Computed values

Within PET-OMat-S (machine-learned potential), Ge8PbSi3Sn2 (Cm) is found to have a formation enthalpy of 0.1 eV per atom.
Ge2S5SbSc (P3m1) was studied in PET-OMat-S (machine-learned potential) (remark: doubtful: it includes the strain energy of another functional's geometry), where its formation enthalpy equals -0.7 eV per atom.